Compound & System & Method & Remark & Result \\
\hline
reaction Si$_2$H$_6$* → SiH$_3$SiH$_2$* + H* on Rh(211) precovered with 1.7 hfac per nm² & 1.78 nm² cell, hfac: hexafluoroacetylacetonate & harmonic transition-state theory on RPBE//rev-vdW-DF2 & an adsorbed state may be short-lived; only a state on top of the layer, and a chemisorbed one may have been missed; it may split as it lands; the layer has a lower arrangement that the search missed; the search may have missed a lower arrangement of the layer; the saddle is mainly another motion than the bond's breaking; the reactant is unbound in this method, so this means little & log10 of the forward rate constant in s⁻¹ (200 °C) 1.7; log10 of the forward rate constant in s⁻¹ (300 °C) 3.3; log10 of the forward rate constant in s⁻¹ (400 °C) 4.4 \\
reaction Mo(cyclo[C(CHCH3)CHCHCHCHCH])(PhEt)* → Mo(PhEt)* + cyclo[C(CHCH3)CHCHCHCHCH]* on Mo(111) & PhEt: ethylbenzene & harmonic transition-state theory on optB88-vdW//rev-vdW-DF2 & the same calculation in rev-vdW-DF2 missed its lab check on barriers; an adsorbate's ring lies on the surface, and has nearly left its metal; the barrier may be too low, as DFT didn't follow the whole path & log10 of the forward rate constant in s⁻¹ (200 °C) 8.2; log10 of the forward rate constant in s⁻¹ (300 °C) 9.0; log10 of the forward rate constant in s⁻¹ (400 °C) 9.5 \\
CHC(C)NH$_2$* → CHC(C)NH* + H* on Co/Si-terminated CoSi$_2$(110) & - & harmonic transition-state theory on RPBE//rev-vdW-DF2 & - & log10 of the forward rate constant in s⁻¹ (200 °C) 1.9; log10 of the forward rate constant in s⁻¹ (300 °C) 3.6; log10 of the forward rate constant in s⁻¹ (400 °C) 4.9; log10 of the backward rate constant in s⁻¹ (300 °C, per site at unit coverages) 2.4 \\
reaction Ni(CH3CH(CH2)CH3)Cl* + H* → NiCl* + CH3CH(CH3)CH3* on Al-terminated NiAl(100) & - & harmonic transition-state theory on rev-vdW-DF2 & this method missed its lab check on barriers & log10 of the forward rate constant in s⁻¹ (200 °C, per site at unit coverages) 2.2; log10 of the forward rate constant in s⁻¹ (300 °C, per site at unit coverages) 4.2; log10 of the forward rate constant in s⁻¹ (400 °C, per site at unit coverages) 5.6; log10 of the backward rate constant in s⁻¹ (300 °C, per site at unit coverages) 7.0 \\
bond scission in adsorbed CH$_2$CHCH$_2$ yielding CH$_2$CHCH* + H* on the Ni/Si termination of NiSi(010) (Miller indices for b < a < c) & - & harmonic transition-state theory on RPBE//rev-vdW-DF2 & - & log10 of the forward rate constant in s⁻¹ (200 °C) 5.5; log10 of the forward rate constant in s⁻¹ (300 °C) 6.8; log10 of the forward rate constant in s⁻¹ (400 °C) 7.7; log10 of the backward rate constant in s⁻¹ (300 °C, per site at unit coverages) 7.5 \\
reaction Ir(MeCp)(cod)* → Ir(cod)* + (MeCp)* on Ir(111) precovered with 5.6 NH per nm² & 1.61 nm² cell, cod: 1,5-cyclooctadiene & harmonic transition-state theory on r2SCAN+rVV10//rev-vdW-DF2 & the same calculation in rev-vdW-DF2 missed its lab check on clean surfaces' barriers; the layer has a lower arrangement that the search missed; the search may have missed a lower arrangement of the layer; DFT didn't follow the whole path; may be too fast, as any rise to the separated fragments isn't counted & log10 of the forward rate constant in s⁻¹ (200 °C) -7.7; log10 of the forward rate constant in s⁻¹ (300 °C) -4.3; log10 of the forward rate constant in s⁻¹ (400 °C) -1.8; log10 of the reaction probability per collision from the gas (300 °C, if the layer doesn't block it) -11.2 \\
the reaction SiH3N(CH3)2* → SiH2N(CH3)2* + H* on Si-terminated C54-TiSi2(111) precovered with 8.8 Si per nm² & 1.36 nm² cell & harmonic transition-state theory on rev-vdW-DF2 & this method missed its lab check on clean surfaces' barriers & log10 of the forward rate constant in s⁻¹ (200 °C) 5.5; log10 of the forward rate constant in s⁻¹ (300 °C) 6.6; log10 of the forward rate constant in s⁻¹ (400 °C) 7.4; log10 of the backward rate constant in s⁻¹ (300 °C, per site at unit coverages) 3.3; log10 of the reaction probability per collision from the gas (300 °C) -4.1 \\
elementary step N$_2$O* → N$_2$* + O* on CH$_2$CHCHCH$_2$-covered Ru(0001) with 2.0 preadsorbed CH$_2$CHCHCH$_2$ per nm² & lateral cell area: 1.02 nm² & harmonic transition-state theory on optB88-vdW//rev-vdW-DF2 & the same calculation in rev-vdW-DF2 missed its lab check on clean surfaces' barriers & log10 of the forward rate constant in s⁻¹ (200 °C) 12.2; log10 of the forward rate constant in s⁻¹ (300 °C) 12.4; log10 of the forward rate constant in s⁻¹ (400 °C) 12.5; log10 of the backward rate constant in s⁻¹ (300 °C, per site at unit coverages) -13.1; log10 of the reaction probability per collision from the gas (300 °C, if the layer doesn't block it) 0.0 \\